compound & symmetry & theory & calculated band gap [eV] \\
\hline
PbZn6Te7 & R3m & HSE & 1.2 \\